At the r²SCAN on HSE06 geometries level, the Al–Cu complex (Al_Si–Cu_i) in alpha-quartz silicon(IV) oxide [P3221] (charge -1, spin 1/2, about C2 symmetry, nucleus: Cu with 2 O at 2.07 Å and 1 Si at 2.30 Å, part of the defect and with the most spin) (remark: not checked against measurements; this charge is never the stable one) shows a CQ(⁶³Cu) of -29.5 MHz.